Simulation summary

At the SCAN level, a neutral H vacancy defect (Vac(H)) (next to 1 Fe) in trigonal FeMg2SrH8 [#164] (periodic cell with 36 atoms) shows a net μ_spin per cell of 1 μB and a maximum atom-resolved spin moment of 0.507 μB.
At the DFT-PBE level, Ta incorporated on the Sn sublattice (Ta(Sn)) in trigonal SnGeSSe3 [#156] (1-in-4 doping, with -1.6% equibiaxial strain parallel to (0001)) (remark: doubtful: it includes the strain energy of another functional's geometry) shows a ΔE_sub of -2.02 eV.
At the PBE+D3 level, a 2D slab of monoclinic ZnMgBr4 [#10] (1 layer thick) (remark: doubtful) shows an effective mass of electrons of 0.51 m_e.
According to DFT-PBEsol, rutile CrO2(100) [#136] (t_film = 8.8 Å) has an average distance from each atom to its closest neighbor of 1.826 Å, a geometric slab thickness excluding atomic radii of 8.420 Å and a separation of the closest pair of atoms of 1.764 Å.
According to DFT (r2SCAN), face-centered cubic Zr(111) (t_film = 12.9 Å) has a surface energy σ of 1.61 J/m². Measurements on Zr (α (hcp), P63/mmc) find a mean surface energy of 1.9 J/m².
According to DFT (LDA), Hf2GeSiO8 [C2/m] has an effective mass of electrons of 0.42 m_e.
According to DFT (r2SCAN), TiCrS4 [P2/m] has an average DOS within approximately ±0.2 eV of the Fermi level of 0.348 states/eV per atom, a degree of spin polarisation around EF of 59.35 % and a maximum atom-resolved spin moment of 2.605 μB.
According to DFT (r2SCAN), the (10-10) surface of TiCrAlC [P-3m1] (7.7 Å film) (remark: doubtful) has a workfunction of 3.89 eV.